| Compound | Symmetry | System | Functional | Remark | Result |
|---|---|---|---|---|---|
| gaseous GeMeBr3 | - | name: tribromo(methyl)germane | ωB97M-V without VV10//ωB97X-D3(BJ) | - | dipole moment 2.33 D |
| solid Ga(C17H32N3)(Me)2 (C17H32N3 has SMILES CCN(CC)C(=NC1CCCCC1)[N-]C1CCCCC1) | - | molecular solid, C2/c, 2 f.u. per primitive cell, assumed isostructural with the aluminum analogue | rev-vdW-DF2 | - | d_avg(Ga–N) 2.022 Å; d_avg(Ga–C) 1.980 Å; nearest H–H distance between neighbouring molecules 2.16 Å; nearest C–C distance between neighbouring molecules 3.49 Å; closest approach of carbon and hydrogen atoms in different molecules 2.92 Å |
| gas-phase ion-pair formation e⁻ + TiEtCl3 → TiCl3⁻ + C2H5⁺ + e⁻ | - | - | PBE0-D3(BJ)//ωB97X-D3(BJ) | not checked against measurements | thermochemical threshold at 0 K 8.16 eV |
| the third transition state in the aqueous cleavage of the Si-O bond of SiF3-OSi(OH)F2 (a cluster model of SiO2) by F⁻ | - | 3 further explicit waters, etchant at 1 mol/L, associative path; at this point: H transfer | ωB97M-V/SMD//B3LYP-D4 | - | Si–O(leaving group) Wiberg bond index 0.35; charge of the central Si in Knizia's intrinsic atomic orbital scheme 1.97 e; partial charge on the leaving oxygen from intrinsic atomic orbital analysis -0.93 e |
| ordinary-density a-SiO2 constructed with a bond-switching algorithm | - | one N2 molecule, bottleneck of one cell, ring = 8 Si + 8 O, d(bottleneck center–nearest atom) = 2.03 Å in the unperturbed host, guest–host d_min = 2.52 Å for N···O | r2SCAN on r2SCAN+rVV10 geometries | the same calculation in r2SCAN+rVV10 missed its lab check on average over such films; the glass is a bond-switching model; the top is approximate, as no saddle converged | bottleneck energy of the easiest permeation path through the glass, relative to the permeant in vacuum 1.24 eV; activation energy for diffusion, from the most stable site to the top of the easiest path through the glass 1.30 eV |
| amorphous Ga-Zn oxide (Ga:Zn = 1:5) | - | O atom (bonded to 4 Zn; 3.84 Å from the defect) at an O vacancy (charge +2; the missing O was bonded to 4 Zn; nearest metals Zn at 2.3 Å, Zn at 2.7 Å, Zn at 2.8 Å, Zn at 3.4 Å and Zn at 3.7 Å) | HSE06 on r2SCAN geometries | such values missed their lab check; a learned potential made the glass | electric quadrupole coupling constant C_Q of the O-17 nucleus -3.12 MHz |
| the reaction CCHC(O)CHCCHC* → CCHCCHCO* + CHC* on Ru(0001) | - | - | RPBE//rev-vdW-DF2 | - | intrinsic activation energy of the surface step, from the adsorbed reactant 1.17 eV |
| TiO2 in the rutile structure with Hf occupying 1 of the Ti sites in 8 formula units | - | epitaxial (110) film fully strained on RuO2, monoclinic Cm phase | r2SCAN+rVV10 | not checked against measurements; for one orientation of the dopants; its symmetry isn't settled | effective coordination number of Hf 5.9; maximum Hf displacement from the ideal position 0.02 Å; maximum O displacement from the ideal position 0.11 Å |
| O at the Ir(111)/TiN(111) coincidence interface with Ti-terminated TiN | - | solute coverage 1 atom per 1.02 nm², 16:13 coincidence cell, 13.9° rotation, TiN strained 0.8% and 0.8% | DFT (PBEsol) | not checked against measurements; an idealized interface, with no sites tried inside the TiN | solute binding energy at the most stable site relative to a substitutional site in bulk Ir, negative if bound -3.25 eV |
| second intermediate in the aqueous cleavage of the Si-Ge bond of SiHF2-GeH3 (a cluster model of SiGe) by F⁻ | - | 3 further explicit waters, etchant at 1 mol/L, associative path; at this point: adduct | B3LYP-D4/C-PCM | - | Si(central)–Ge(leaving) bond length 2.464 Å; silicon–oxygen distance in the new bond 2.066 Å; angle between the newly formed bond and the leaving-group bond 88 deg |
| reaction Ti(CH3)(Cp)* → Ti(CH3)* + (Cp)* on Si-terminated C49-TiSi2(021) (axes a < c < b) | - | - | r2SCAN+rVV10//rev-vdW-DF2 | the same calculation in rev-vdW-DF2 missed its lab check; a much lower path may exist; DFT didn't follow the whole path | intrinsic activation energy of the surface step, from the adsorbed reactant 1.80 eV |
| gaseous GaF3(C2H4) | - | name: (ethylene)trifluorogallium | ωB97M-V without VV10//ωB97X-D3(BJ) | - | dipole moment 4.53 D |
| elementary step AlHCl2* + * → AlCl2* + H* on W(110) | - | - | harmonic transition-state theory on RPBE//rev-vdW-DF2 | - | log10 of the forward rate coefficient in s⁻¹ at 200 °C 9.9; log10 of the forward rate coefficient in s⁻¹ at 300 °C 10.4; log10 of the forward rate coefficient in s⁻¹ at 400 °C 10.8; log10 of the fraction of gas-phase collisions with the surface that lead to reaction at 300 °C 0.0 |
| cubic Cu | Fm-3m | single Cu self-diffusion hop by the vacancy mechanism, jump vector (0, 0.5, 0.5) in fractional coordinates, jump length 2.53 Å | r2SCAN meta-GGA | not checked against measurements | activation barrier for the jump 0.77 eV |
| Cl/Si(001)-(2×1) with ε∥ = +3.0% | - | reaction H(g) + Cl* → HCl(g) (abstraction by a radical) at a surface Si atom, surface cell area 2.51 nm² | HSE06-D3(BJ)//r2SCAN+rVV10 with a ωB97M-V cluster correction | not checked against measurements | reactant adsorption energy (negative if bound) 0.01 eV; energy change on going from the separated reactants to the separated products -0.30 eV; ΔE_rxn from the separated reactants to the adsorbed products, prior to desorption -0.54 eV; product desorption energy 0.24 eV |
| gaseous AlH | - | name: aluminium monohydride | ωB97M-V//ωB97X-D3(BJ) | not checked against measurements | vertical EA 0.03 eV |
| a Si dangling bond (backed by two O and one Si) near the interface of SiO2 on Si(110) | - | 1.4 Å into the amorphous SiO2 from interface 1, total charge +1, reaction: Si-H + H in a bond of the channel → bare Si + H2 | HSE06 + transition-state theory with a kT/h prefactor | one path at one site in one model; this method missed its lab check | common logarithm of the forward rate coefficient in s⁻¹, with zero-point correction, at 125 °C -3.8; common logarithm of the forward rate coefficient in s⁻¹, with zero-point correction, at 400 °C 3.3; common logarithm of the zero-point-corrected back-reaction rate in s⁻¹ at 125 °C -1.6; common logarithm of the zero-point-corrected back-reaction rate in s⁻¹ at 400 °C 4.5 |
| amorphous oxide with a metal composition of In:Ga:Zn = 1:2:1 | - | O atom (neighbours Ga at 1.83 Å (which has 4 O), Ga at 1.89 Å (4 O), Zn at 1.92 Å (4 O); 2.41 Å from the defect) at an O vacancy (charge 0; the missing O was bonded to 3 Ga; nearest metals Ga at 1.5 Å, Ga at 1.7 Å, Ga at 2.6 Å, Ga at 3.4 Å and Zn at 3.4 Å) | r2SCAN meta-GGA | not checked against measurements; a learned potential made the glass; with the core hole its sign may differ | initial-state ΔBE(O 1s) vs. the O mean in the defect-free film 0.24 eV; initial-state oxygen 1s core-electron binding energy minus that of the same atom without the defect 0.39 eV |
| 5-layer stack of BN in Ab Ba Ac Ca Ac stacking | - | site order: bottom to top, uppercase = anion | optB86b-vdW | not checked against measurements | interplanar spacing across the van der Waals gap between layers 1 and 2 from the bottom 3.271 Å; interplanar spacing across the van der Waals gap between layers 2 and 3 from the bottom 3.248 Å; interplanar spacing across the van der Waals gap between layers 3 and 4 from the bottom 3.263 Å; interplanar spacing across the van der Waals gap between layers 4 and 5 from the bottom 3.270 Å |
| GaCl3 adsorbed on a free monolayer of MoS2 | - | coverage 0.72 per nm², intact | r2SCAN+rVV10 | not checked against measurements; counts from the monomer, though the vapour can be largely dimers | E_ads (negative for stable adsorption) -0.66 eV |
| gas-phase DEA reaction SiFClBr2 + e⁻ → SiFBr2 + Cl⁻ | - | - | r2SCAN-D4//ωB97X-D3(BJ) | not checked against measurements | thermochemical threshold at 0 K 0.98 eV |
| the aqueous half-reaction [VF(H2O)5]²⁺ + e⁻ ⇌ [VF(H2O)5]⁺ | - | - | PBE0-D3(BJ)/SMD//B3LYP-D4 with no outer waters and a literature proton hydration energy | the same calculation in ωB97M-V/SMD missed its lab check; the method's mean absolute error on like measurements is 0.38 V | standard reduction potential E° versus the standard hydrogen electrode -0.19 V |
| TaZn2 | P63/mmc | r2SCAN structure | HSE06 + Boltzmann transport with a constant mean free path | the same calculation in r2SCAN missed its lab check; the mean Hall coefficient's sign depends on the scattering that is assumed | weak-field ordinary Hall coefficient at 295 K with the magnetic field along the a axis 7.12 ×10⁻¹⁰ m³/C; initial slope dρ_H/dB of the ordinary Hall resistivity at 295 K for B ∥ c (negative if electron-like) -5.32 ×10⁻¹⁰ m³/C; orientation-averaged normal Hall coefficient at 295 K (low field, negative for n-type conduction) 2.97 ×10⁻¹⁰ m³/C |
| cubic Co1 Si2 | Fm-3m | Ti_{Si} | r2SCAN meta-GGA | - | ΔV_rel, 192-site supercell 6.0 Å3; distance from the point-defect atom to the closest cobalt atom 2.35 Å; QTAIM charge of the Ti defect atom 1.43 e |
| cubic N1 Nb1 | Fm-3m | tensile loading in the [110] direction, uniaxial stress state | RPBE | in r2SCAN the structure is unstable, or nearly so, even before it's strained | true stress at 10% tensile strain 10.2 GPa |
| a-InGaZnO4 model prepared by cooling at 270 K/ps | - | H atom (neighbours In at 1.92 Å (which has 3 O), In at 1.93 Å (4 O); nearest O at 2.59 and 2.63 Å) at an O vacancy holding one H (charge 0; as H on metal; the missing O was bonded to 2 In and 1 Zn; nearest metals In at 1.8 Å, In at 2.0 Å, In at 2.6 Å, Ga at 3.2 Å and Ga at 3.3 Å) | LAK on r2SCAN geometries | not checked against measurements; a learned potential made the glass; this form is never the stable one in HSE06 | ¹H isotropic hyperfine coupling constant 59.1 MHz; smallest-magnitude principal value of the ¹H hyperfine tensor 56.3 MHz; ¹H hyperfine interaction along the principal axis of second-strongest coupling 56.8 MHz; ¹H hyperfine coupling tensor principal component (largest in magnitude) 64.2 MHz |
| polar orthorhombic (space group No. 29) HfO2 co-substituted with Gd (12.5% of cation sites) and Si (6.25% of cation sites) plus compensating O-site vacancies (3.12% of O sites) | - | zero stress, single Hf26Gd4Si2O62 SQS, single domain, axis 1 ∥ long axis, axis 3 ∥ P (fluorite reference) | r2SCAN+rVV10 | not checked against measurements; the polar phase is strongly distorted | piezo coefficient d31 -35.6 pm/V; piezo coefficient d32 -7.7 pm/V; piezo coefficient d15 -1.3 pm/V; piezo coefficient d24 5.8 pm/V |
| amorphous InZnO_x (In/Zn = 1/2) | - | O atom (bonded to 2 In and 2 Zn; 3.73 Å from the defect) at an O vacancy (charge 0; the missing O was bonded to 2 In and 2 Zn; nearest metals In at 2.0 Å, Zn at 2.0 Å, Zn at 2.1 Å, In at 2.4 Å and Zn at 3.4 Å) | HSE06 on r2SCAN geometries | such values missed their lab check; a learned potential made the glass; it may ionize in a larger cell | electric quadrupole coupling constant C_Q of the O-17 nucleus -3.71 MHz |
| amorphous HfO2 surface with an OH density of 6.7 nm⁻² | - | bis(cyclopentadienyl)dimethylhafnium adsorbed on a full inhibitor layer of bis(dimethylamino)dimethylsilane (bound by SiMe2(NMe2)2 + H* → SiC4H12N* + C2H7N; 1.7 per nm²), 1.19 nm² surface unit cell | r2SCAN+rVV10 | not checked against measurements; one patch of a glass that a learned potential made | adsorption energy for molecular (undissociated) adsorption, negative if favourable -0.62 eV |
| tetragonal Ir1 Li1 Sn4 | I4/mcm | structure optimized with r2SCAN | HSE06 + Boltzmann transport with a constant relaxation time | the same calculation in r2SCAN missed its lab check on Hall coefficients for a constant mean free path; the mean Hall coefficient's sign depends on the scattering that is assumed; so anisotropic that a polycrystal's value can lie far from the mean | weak-field ordinary Hall coefficient at 295 K with the magnetic field along the a axis 10.9 ×10⁻¹⁰ m³/C; initial slope dρ_H/dB of the ordinary Hall resistivity at 295 K for B ∥ c (negative if electron-like) 6.19 ×10⁻¹⁰ m³/C; orientation-averaged normal Hall coefficient at 295 K (low field, negative for n-type conduction) 9.36 ×10⁻¹⁰ m³/C |
| interstitial H near the interface of amorphous Al2O3 on amorphous InGa3Zn2O8 | - | 0.9 Å into the amorphous InGa3Zn2O8 from interface 1, bonded to 1 O at charge +1, bonded to 1 Ga + 1 Zn at charge -1 | HSE06 hybrid DFT | one site in one model; one charge is only metastable; the glass itself may hold the carrier; its depth differs with its charge; this method missed its lab check; includes rebonding | total mass-weighted displacement, +1/-1 14.2 amu^½ Å |
| isolated Li⁰–O⁰ atom pair | - | energies in the center-of-mass system, collision at zero impact parameter, lowest state found | scalar-relativistic PBE0 | not checked against measurements | closest-approach distance at 1 eV 1.091 Å; closest-approach distance at 3 eV 1.026 Å; closest-approach distance at 10 eV 0.884 Å; closest-approach distance at 30 eV 0.669 Å; closest-approach distance at 100 eV 0.4309 Å; closest-approach distance at 300 eV 0.2825 Å |